An Au-for-Ga substitution in beta-Ga2O3 (octahedral Ga site, +2 charge state) was studied in r²SCAN + T-matrix (remark: not checked against measurements; the defect's scattering is probably a little low; a charged defect's resonance can depend on the cell's size), where its frequency of the lowest phonon-scattering resonance, sharp or broad, determined from scattering phase shifts equals 5.7 THz.